At the GGA-PBEsol level, tetragonal Al7Ba2Ge (P-4m2) shows an average DOS within approximately ±0.2 eV of the Fermi level of 0.234 states/eV per atom.
According to r2SCAN+D3(BJ)-ATM, Ta5NbC3 (P3m1) has an average DOS within approximately ±0.2 eV of the Fermi level of 0.237 states/eV per atom.
According to HSE, InGa3N3As (Cm) (+2% biaxial strain in the (010) plane) has an average DOS within approximately ±0.2 eV of the Fermi level of 0.046 states/eV per atom, an energy relative to the unstrained structure of 10.17 meV per atom and a ⟨σ∥⟩ (tension positive) of 5.274 GPa.
According to HSE, Ti4PdAg3 (P4/mmm) (on the lattice of Sc4PdAg3) has an average DOS within approximately ±0.2 eV of the Fermi level of 0.519 states/eV per atom, a spin polarization near the Fermi level of -3.98 % and a highest spin moment of any atom of 1.325 μ_B.
In the lab, AlMn (τ, P4/mmm) shows an ordered moment of 1.94 μB (for Mn). According to r²SCAN, L10 AlMn has an average DOS within approximately ±0.2 eV of the Fermi level of 0.514 states/eV per atom, an average vF of 5.230 10⁵ m/s, a spin polarization near the Fermi level of -45.60 % and a highest spin moment of any atom of 2.836 μ_B.
According to GGA-PBEsol, hexagonal InPd2Sr (P63/mmc) has an average DOS within approximately ±0.2 eV of the Fermi level of 0.474 states/eV per atom, a shear modulus (VRH average) of 25.70 GPa, a Hill-averaged Young's modulus of 65.67 GPa, a single-crystal elastic constant C11 of 127.2 GPa, a single-crystal elastic constant C12 of 62.63 GPa and a single-crystal elastic constant C13 of 18.52 GPa.
At the HSE level, orthorhombic AsSbSr (Cmcm) (same cell size and shape as SrBiAs) (remark: doubtful) shows an average DOS within approximately ±0.2 eV of the Fermi level of 0.344 states/eV per atom.
At the HSE level, cubic Cu4NbPd (F-43m) shows an average DOS within approximately ±0.2 eV of the Fermi level of 0.476 states/eV per atom, a shear modulus (VRH average) of 79.27 GPa, a Hill-averaged Young's modulus of 206.2 GPa, a single-crystal elastic constant C11 of 276.0 GPa, a single-crystal elastic constant C12 of 121.0 GPa and a single-crystal elastic constant C44 of 80.45 GPa.
At the GGA-PBEsol level, tetragonal Ag2CdSc (P4mm) shows an average DOS within approximately ±0.2 eV of the Fermi level of 0.660 states/eV per atom, an average vF of 4.074 10⁵ m/s, a shear modulus (VRH average) of 27.84 GPa, a Hill-averaged Young's modulus of 75.86 GPa, a single-crystal elastic constant C11 of 102.1 GPa and a single-crystal elastic constant C12 of 92.37 GPa.
At the r²SCAN level, orthorhombic CuSn4 (Ccce) (-2% [010] uniaxial strain) shows an average DOS within approximately ±0.2 eV of the Fermi level of 0.404 states/eV per atom and a uniaxial stress σ (positive in tension) of -1.887 GPa.
According to optB88-vdW, orthorhombic B4VZr (Immm) (same cell size and shape as TaVB4) has an average DOS within approximately ±0.2 eV of the Fermi level of 0.327 states/eV per atom.
At the GGA-PBEsol level, cubic CuNiScSn (F-43m) (same cell size and shape as ScPtNiSn) shows an average DOS within approximately ±0.2 eV of the Fermi level of 0.447 states/eV per atom, an average vF of 4.347 10⁵ m/s, a highest spin moment of any atom of 0.000 μ_B, a Drude plasma energy ħω_p averaged over directions of 3.870 eV and a product of resistivity and electron mean free path, averaged over directions of 15.54 10⁻¹⁶ Ω m².
According to DFT-LDA, tetragonal Al3Mn2Ru (P4/mmm) has an average DOS within approximately ±0.2 eV of the Fermi level of 0.842 states/eV per atom, a spin polarization near the Fermi level of -65.59 % and a highest spin moment of any atom of 1.915 μ_B.
According to r²SCAN, cubic InLaSrZn (F-43m) has an average DOS within approximately ±0.2 eV of the Fermi level of 0.566 states/eV per atom, an average vF of 3.769 10⁵ m/s, a Drude plasma energy ħω_p averaged over directions of 2.653 eV and a product of resistivity and electron mean free path, averaged over directions of 33.47 10⁻¹⁶ Ω m².
According to optB88-vdW, cubic InNi2 (Fd-3m) has an average DOS within approximately ±0.2 eV of the Fermi level of 1.313 states/eV per atom.
At the DFT-LDA level, orthorhombic CuGaTiZn (Pmmm) shows an average DOS within approximately ±0.2 eV of the Fermi level of 0.698 states/eV per atom and an average vF of 3.676 10⁵ m/s.
At the DFT-LDA level, MnPt2 (Immm) (remark: not the ground state) shows an average DOS within approximately ±0.2 eV of the Fermi level of 1.238 states/eV per atom, an average vF of 3.281 10⁵ m/s, a spin polarization near the Fermi level of 45.15 % and a highest spin moment of any atom of 3.250 μ_B.
According to optB86b-vdW, tetragonal AlCo2CuPt2 (P4mm) has an average DOS within approximately ±0.2 eV of the Fermi level of 0.845 states/eV per atom, a spin polarization near the Fermi level of -44.73 % and a highest spin moment of any atom of 1.894 μ_B.
At the r²SCAN level, Zr6MoSn (Pm-3) shows an average DOS within approximately ±0.2 eV of the Fermi level of 1.559 states/eV per atom.
According to GGA-PBEsol, orthorhombic ordered TiPTe0.5Se0.5 (Imm2) has an average DOS within approximately ±0.2 eV of the Fermi level of 0.072 states/eV per atom, a shear modulus (VRH average) of 91.15 GPa, a Hill-averaged Young's modulus of 216.9 GPa, an isotropic Poisson ratio (VRH) of 0.190, a polycrystalline longitudinal sound velocity of 6.364 km/s and a vt (polycrystal) of 3.937 km/s.
At the LAK level, tetragonal NiSi (P4/nmm) shows an average DOS within approximately ±0.2 eV of the Fermi level of 0.278 states/eV per atom and an average vF of 5.869 10⁵ m/s.
At the AM05 level, monoclinic Ca2Cl3O2 (C2/m) (-3% [100] uniaxial strain, lateral dimensions fixed) shows an average DOS within approximately ±0.2 eV of the Fermi level of 0.649 states/eV per atom.
According to r²SCAN, rhombohedral InSbSn2 (R3m) has an average DOS within approximately ±0.2 eV of the Fermi level of 0.505 states/eV per atom, an average vF of 9.277 10⁵ m/s, a Drude plasma energy ħω_p averaged over directions of 7.129 eV, a basal-plane Drude plasma energy ħω_p of 6.352 eV, a Drude plasma frequency for light polarized along c of 8.473 eV and a product of resistivity and electron mean free path, averaged over directions of 11.28 10⁻¹⁶ Ω m².
At the vdW-DF-cx level, BaCd3Te4 (P4/mmm) (on the lattice of BaCa3Te4) shows an average DOS within approximately ±0.2 eV of the Fermi level of 0.504 states/eV per atom.